As hopping along O-Si⁴⁺-O at a Si(111)/SiO2 interface, model A (around 8: Si-O-Si 131° and 117°) by HSE06 (VASP, on relaxed structures, arrangements: 3, hybrid on mesh: True) => formation energy relative to the atom in crystalline Si 3.78 eV
O–Si(IV)–O migration pathway of silicon at the interface between (110)-oriented silicon and SiO₂ (model D, around site 12, 128° and 127° Si–O–Si angles) by r2SCAN (VASP, relaxed, arrangements: 6) => formation energy relative to the atom in crystalline Si 3.46 eV
Si²⁺–O–Si³⁺ migration path of S across bridge 12 (Si–O–Si = 135°) at the model A Si(111)–SiO₂ interface by HSE06 => formation energy relative to the atom in crystalline Si 0.86 eV, energy change in the hop 0.240 eV, migration barrier 1.00 eV
S jump along Si(0)–Si(II)–Ge (O replaced by Ge) in model B of the interface between Si(001) and SiO₂ (case 45, Si–Si distance 2.33 Å, Si–O–Si angle 149°) strained by +1.0% by PET-MAD (a learned potential) => formation energy relative to the atom in crystalline Si -1.19 eV
Ge hopping along Si²⁺-O-Si⁴⁺ at a Si(001)/SiO2 interface, model A (across 19: Si-O-Si 144°) by HSE06 => formation energy relative to the atom in crystalline Si 4.71 eV
I hopping along Si³⁺-Si³⁺-O in amorphous SiO2 with an oxygen vacancy (entry 3: Si-Si 2.32 Å, Si-O-Si 119°) by HSE06 => formation energy relative to the atom in crystalline Si -1.66 eV, migration barrier 2.99 eV
phosphorus diffusion via Si⁰–Si²⁺–O at the -3.1% strained Si(111)/SiO₂ interface (model A, entry 60, d(Si–Si) = 2.39 Å, ∠Si–O–Si = 147°) by HSE06 (VASP, on a learned potential's structure, mesh: 2) => formation energy relative to the atom in crystalline Si 1.25 eV
F diffusion along the Si⁰–Si³⁺–O pathway at a thick Si(001)/SiO₂ interface (model H, entry 22, Si–Si distance 2.42 Å, Si–O–Si angle 142°) by HSE06 => formation energy relative to the atom in crystalline Si -1.73 eV, energy change in the hop -0.06 eV, migration barrier 2.63 eV
O hop through the O-Si(IV)-O unit in amorphous SiO₂ (structure D, site 80, ∠Si-O-Si = 128° and 124°) by HSE06 (CP2K, on a learned potential's structure) => formation energy relative to the atom in crystalline Si 4.17 eV
Ge migration along the O–C–O path (C replacing Si⁴⁺) at the Si(110)/SiO₂ interface under +4.0% strain (model A, around site 12, Si–O–Si angles of 131° and 129°) by HSE06 => formation energy relative to the atom in crystalline Si 2.11 eV, energy change in the hop 0.04 eV, migration barrier 2.46 eV
Si(110)/SiO₂ interface model G with one P atom hopping along Si(3+)-NH-Si(3+) (NH replacing O, across #4, 125° Si-O-Si angle) by PET-MAD (a learned potential) => formation energy relative to the atom in crystalline Si 4.86 eV
interfacial Sb migration in Si(001)/SiO₂ (model B, path Si⁰-Si¹⁺-O, entry 66: r(Si-Si) = 2.44 Å, θ(Si-O-Si) = 167°) by HSE06 => formation energy relative to the atom in crystalline Si 1.42 eV, energy change in the hop 0.750 eV, migration barrier 1.84 eV